Simulation summary

L12 Cu3Au [Pm-3m] by DFT (PBE) => net magnetic moment 0.0 μB per atom
Rh4As2P3Te3 [P1] by DFT (r2SCAN) => net magnetic moment 0.0 μB per atom
La<sub>4</sub>NiN [Cmcm, no. 63] by DFT (r2SCAN) => net magnetic moment 0.0 μB per atom
Ba<sub>2</sub>IrPtGa<sub>2</sub> [P-6m2, no. 187] by r²SCAN+rVV10 => net magnetic moment 0.0 μB per atom
iron disilicide (FeSi<sub>2</sub>) [Cmcm, no. 63] by DFT (r2SCAN) => net magnetic moment 0.0 μB per atom
Cs<sub>2</sub>Zn<sub>5</sub>O<sub>6</sub> [F222, no. 22] by r²SCAN+rVV10 => net magnetic moment 0.0 μB per atom
Lu<sub>3</sub>SbSe<sub>6</sub> [C2/c, no. 15] by r²SCAN+rVV10 => net magnetic moment 0.0 μB per atom
Hf<sub>3</sub>PtGa<sub>5</sub> [P-62m, no. 189] by DFT (r2SCAN) (remark: the magnetic order is undecided) => net magnetic moment 0.0 μB per atom
Zn<sub>2</sub>GeS<sub>4</sub> [I-42m, no. 121] by DFT (r2SCAN) => net magnetic moment 0.0 μB per atom
Ba2OTe [P4/nmm] by r²SCAN+rVV10 => net magnetic moment 0.0 μB per atom
NaLi<sub>4</sub>H<sub>5</sub> [I4/m, no. 87] by DFT (PBEsol) => net magnetic moment 0.0 μB per atom
LiTcO2F4 [P-421m] by r²SCAN+rVV10 => net magnetic moment 0.0 μB per atom